When a neutral interstitial N atom in Ba₂Pd₃In (space group R3̄m) (pure-element reservoirs, 24-atom supercell) is calculated with DFT (LDA) (remark: doubtful: it includes the strain energy of another functional's geometry), the formation energy is -0.67 eV.
We ran WC on a neutral vacant O site (2-fold site) in K₂MoO₃S (space group C2/m) (pure-element reservoirs, 28-atom supercell) (remark: doubtful: it includes the strain energy of another functional's geometry) and found that its formation energy is 4.97 eV.
When a neutral H interstitial in Sc6MnAs2 (space group P-62m) (27-atom cell, from the pure elements) is calculated with DFT-HSE06 (remark: doubtful: it includes the strain energy of another functional's geometry), the formation energy is -0.64 eV.
When a neutral C vacancy (next to 2 Si) in SnSi7C2 (space group Cm) (30-atom cell, from the pure elements) is calculated with DFT-PBEsol, the formation energy is 0.87 eV.